r²SCAN+rVV10 run on polar orthorhombic (Pca21) Hf0.5Zr0.5O2 with Bi on 12.5% of the cation sites and compensating vacancies on 3.12% of the O sites, stress-free, one quasi-random Hf14Zr14Bi4O62 cell finished: mean Z* of Bi = 4.56 e, mean Z* of Hf = 5.28 e, mean Z* of Zr = 5.34 e, mean Z* of O = -2.69 e